First-principles data

DFT-HSE06 gives the monoclinic Sr3In4Ge2(110) surface (No. 12) (8.6 Å film) (remark: doubtful: it includes the strain energy of another functional's geometry) a surface energy of 0.66 J/m². DFT-PBEsol predicts that the tetragonal Ni5Ga2Si(100) surface (No. 139) (9.1 Å film) has a surface energy of 1.85 J/m². r2SCAN+D3(BJ)-ATM+SOC gives the (110) surface of Nb3W4Mo (P4mm) (4.5 Å film) (remark: doubtful: it includes the strain energy of another functional's geometry) a surface energy of 3.21 J/m². DFT-r2SCAN predicts that the hexagonal PtAuAg2(11-20) surface (No. 187) (4.2 Å film) has a surface energy of 1.34 J/m². DFT-r2SCAN gives the (11-20) surface of TaNbN2 (P-6m2) (7.3 Å film) a surface energy of 3.29 J/m². DFT-r2SCAN gives the monoclinic Hf2Nb3TiC6(110) surface (No. 12) (9.0 Å film) a surface energy of 2.49 J/m². MEAM (force field) gives the (101) surface of CoPt (P4/nmm) (10.0 Å film) a surface energy of 2.10 J/m². PET-OMat-S (machine-learned potential) gives the hexagonal Zr4RuAlC2(11-20) surface (No. 187) (4.9 Å film) a surface energy of 1.89 J/m². DFT-PBEsol predicts that the rhombohedral Mo3N2(10-11) surface (No. 166) (4.9 Å film) has a surface energy of 2.62 J/m². DFT-r2SCAN gives the tetragonal TaCu5(101) surface (No. 123) (10.5 Å film) a surface energy of 2.04 J/m². SevenNet-0 (machine-learned potential) predicts that the C40 TaGe2(0001) surface (4.5 Å film) has a surface energy of 1.09 J/m². DFT-PBEsol gives the tetragonal CaPdAgSi2(100) surface (No. 119) (4.2 Å film) a surface energy of 1.14 J/m². DFT-HSE06 gives the orthorhombic CaRhBi(010) surface (No. 62) (4.7 Å film) (remark: doubtful: it includes the strain energy of another functional's geometry) a surface energy of 0.60 J/m². MS-PBEl gives the orthorhombic HfTi2Sb(001) surface (No. 63) (7.8 Å film) (remark: doubtful: it includes the strain energy of another functional's geometry) a surface energy of 1.83 J/m². HSE03 gives the tetragonal YScSb(100) surface (No. 129) (6.4 Å film) (remark: doubtful: it includes the strain energy of another functional's geometry) a surface energy of 1.20 J/m². DFT-HSE06 predicts that the tetragonal EuFe2Si2(101) surface (No. 139) (3.6 Å film) (remark: doubtful: it includes the strain energy of another functional's geometry) has a surface energy of 1.33 J/m².